DFT results

With r²SCAN, we obtain for RhTe (P63/mmc) (remark: not checked against measurements) a Rh s contribution to the projected density of states at the Fermi level of 2 %, a percentage Rh p character of the projected density of states at the Fermi level of 2 %, a Rh d contribution to the projected density of states at the Fermi level of 61 %, a Te s contribution to the projected density of states at the Fermi level of 6 %, a percentage Te p character of the projected density of states at the Fermi level of 29 % and a Te d contribution to the projected density of states at the Fermi level of 1 %.
With r²SCAN, we obtain for V₂GaC MAX phase (remark: not checked against measurements) a V s contribution to the projected density of states at the Fermi level of 1 %, a percentage V p character of the projected density of states at the Fermi level of 1 %, a V d contribution to the projected density of states at the Fermi level of 90 %, a percentage Ga p character of the projected density of states at the Fermi level of 6 %, a Ga d contribution to the projected density of states at the Fermi level of 1 % and a percentage C p character of the projected density of states at the Fermi level of 2 %.
Calculations on beta1-Cu3Al (Fm-3m) with r²SCAN (remark: not checked against measurements; the lattice has imaginary phonons at 295 K in one or more functionals) yield a Cu s contribution to the projected density of states at the Fermi level of 12 %, a percentage Cu p character of the projected density of states at the Fermi level of 13 %, a Cu d contribution to the projected density of states at the Fermi level of 31 %, an Al s contribution to the projected density of states at the Fermi level of 6 % and a percentage Al p character of the projected density of states at the Fermi level of 38 %.
With r²SCAN, we obtain for A15 Mo₃Al (Pm3̄n) (remark: not checked against measurements) an Al s contribution to the projected density of states at the Fermi level of 1 %, a percentage Al p character of the projected density of states at the Fermi level of 9 %, an Al d contribution to the projected density of states at the Fermi level of 1 %, a Mo s contribution to the projected density of states at the Fermi level of 1 %, a percentage Mo p character of the projected density of states at the Fermi level of 3 % and a Mo d contribution to the projected density of states at the Fermi level of 86 %.